Simulation summary

SrRuCuGe$_2$ (No. 119) by r2SCAN => avg. Bader vol. (Sr) 18.1 Å³, avg. Bader vol. (Ru) 20.4 Å³, avg. Bader vol. (Cu) 14.5 Å³, avg. Bader vol. (Ge) 21.0 Å³
Rb$_3$Cu$_2$F$_6$ (No. 139) by r2SCAN+U => density of states at the Fermi energy 0.17 per eV per atom
ScZrTiAl (No. 129) by r2SCAN => electric field gradient (EFG) V$_{zz}$ at scandium nuclei -2.41 ×10²¹ V/m², EFG asymmetry (Sc) 0.00, absolute value of the nuclear quadrupole coupling constant of scandium 12.8 MHz, highest Sc NQR frequency 2.74 MHz, electric field gradient (EFG) V$_{zz}$ at zirconium nuclei 2.01 ×10²¹ V/m², EFG asymmetry (Zr) 0.00
Ga4Sn (C2/m) by r2SCAN => incompressibility 53 GPa
RhInSn$_3$ (No. 12) by r2SCAN => unscreened Drude plasma energy 4.38 eV, unscreened plasma energy (minimum over polarisation directions) 4.06 eV, ħω of the lowest plasmon 13.65 eV, plasmonic figure of merit −ε′/ε″ at 633 nm 0.16, solar-weighted absorptance of an optically thick sample 34 %, T$_{vis}$ of a 10 nm film 13 %
NiTi$_4$S$_8$ (No. 12) by r2SCAN => log-log slope of magnetic moment versus volume 2.57, bulk modulus B 62.7 GPa
NaAg$_2$HCl$_4$ (No. 42) by HSE06 => computed E$_g$ (direct) 4.50 eV, computed band gap with SOC 2.64 eV
Ta2NiIr (I4/mmm) by r2SCAN => absolute value of the nuclear quadrupole coupling constant of nickel 9.31 MHz, highest Ni NQR frequency 4.66 MHz
Mg$_2$Al$_7$ (No. 162) by r2SCAN => ε′(633 nm) -44, dielectric loss factor ε″ at 633 nm wavelength 24
Na$_8$OI$_3$Br$_3$ (No. 166) by HSE06 => computed bandgap energy 3.92 eV
SrNi$_3$ (No. 166) by r2SCAN => ε$_2$^inter(0.5 eV) 64, ε$_2$^inter(0.75 eV) 25, ε$_2$^inter(1 eV) 25, ε$_2$^inter(1.25 eV) 21, ε$_2$^inter(1.5 eV) 15, ε$_2$^inter(2 eV) 12
In$_{12}$Sn$_6$Bi (No. 166) by r2SCAN => ρλ along the worst axis 20.9 ×10⁻¹⁶ Ω m²
Hf$_2$Sb$_2$S$_7$ (No. 44) by r2SCAN+rVV10 shifted to the HSE06 gap => zero-frequency electronic refractive index 2.88, high-frequency dielectric constant ε$_∞$ 8.32, index of refraction n for 589 nm light 3.34, long-wavelength birefringence 0.541, 589 nm birefringence 0.993, optical absorption edge at 1 μm⁻¹ (direct transitions only) 1.81 eV
MnNi$_{14}$Cu (No. 123) by r2SCAN => formation energy per atom -0.03 eV/atom
LaPt$_3$Si$_2$ (No. 12) by r2SCAN => formation energy per atom -1.04 eV/atom
Sc$_6$NpO$_{12}$ (No. 148) by HSE06 => computed E$_g$ (direct) 4.04 eV
Y$_2$Pt$_3$Zn (No. 69) by r2SCAN => 400–700 nm absorption cross section per volume of a sphere in water in the small-particle limit 16 μm²/μm³, 700–1350 nm absorption cross section per volume of a sphere in water in the small-particle limit 7.1 μm²/μm³
ReTe$_2$Cl$_{12}$ (No. 2) by r2SCAN+rVV10 shifted to the HSE06 gap => zero-frequency electronic refractive index 2.11, high-frequency dielectric constant ε$_∞$ 4.45, index of refraction n for 589 nm light 2.23, long-wavelength birefringence 0.104, 589 nm birefringence 0.148, optical absorption edge at 1 μm⁻¹ (direct transitions only) 2.64 eV
C$_{12}$H$_{24}$MnN$_{10}$O$_{10}$ (No. 2) by r2SCAN+rVV10 => E$_{hull}$ 164 meV/atom, cohesive energy per atom 4.53 eV/atom, calculated density 1.76 g/cm³
Sc$_3$Ag$_4$Si$_4$ (No. 71) by r2SCAN => 400–700 nm absorption cross section per volume of a sphere in water in the small-particle limit 16 μm²/μm³, 700–1350 nm absorption cross section per volume of a sphere in water in the small-particle limit 6.3 μm²/μm³
CaPt$_4$In (No. 216) by r2SCAN => electric field gradient (EFG) V$_{zz}$ at calcium nuclei 0.00 ×10²¹ V/m², electric field gradient (EFG) V$_{zz}$ at indium nuclei 0.00 ×10²¹ V/m²
WC-type CrC (P-6m2) by r2SCAN => CIELAB lightness L* 81, a* coordinate in CIELAB color space 0.00, b* 1, C* value in CIELAB color space 1
TaCoB$_2$ (No. 62) by r2SCAN => computed band gap with SOC 0.00 eV
AgSnAsTe3 (P21/m) by r2SCAN+rVV10 shifted to the HSE06 gap => computed onset–gap separation (E$_{onset}$ − E$_{gap}$) 0.36 eV, optical absorption edge at 10 μm⁻¹ (direct transitions only) 1.17 eV, α$_{direct}$ at λ = 589 nm 83 per μm, η$_{max}$ of an ideal 0.5 μm thick solar cell (direct transitions only) 16.7 %